Simulation summary

According to HSE06 hybrid DFT, a Ga-on-Al substitution adjacent to a N monovacancy in wurtzite AlN (No. 186) (charge -2, spin 1/2, about Cs symmetry, nucleus: Al with 4 N at 1.86 to 1.90 Å, 5.25 Å from the atom with the most spin, mean of 2 alike) (remark: the isotropic part lacks core polarization) has a ²⁷Al isotropic hyperfine coupling constant of 26.4 MHz and a b(²⁷Al) = (A∥ − A_iso)/2 of 1.61 MHz.
According to PBEsol on HSE06 geometries, a C-on-O substitution adjacent to a Ge-on-Al substitution in α-Al2O3 (No. 167) (charge 0, spin 1/2, about C1 symmetry, nucleus: Al with 5 O at 1.85 to 2.03 Å and 1 C at 2.00 Å, 2.0 Å from the atom with the most spin) (remark: the isotropic part lacks core polarization) has a ²⁷Al isotropic hyperfine coupling constant of 26.9 MHz and a b(²⁷Al) = (A∥ − A_iso)/2 of 4.45 MHz.